DFT results

Task: estimate the PET-OMat-S (machine-learned potential) result for As1 O8 P1 Sc1 V1 [#8].
Answer: mixing enthalpy with respect to C2/m ScVP₂O₈ and C2/m ScVAs₂O₈ 7.909 meV atom⁻¹